Computed values

r²SCAN run on Cl at the asymmetric 104° grain boundary (2 -3 5)/(-1 0 -1) in MnP-type NiSi, lowest arrangement found, 3.16 solute atoms per nm² (remark: not checked against measurements; the solute changed the boundary's structure; counted from an added atom in the bulk, though it's lower there on a host's site; a lower structure may exist) finished: segregation energy from an interstitial site in bulk NiSi (negative if bound) (mean per solute atom) = -4.52 eV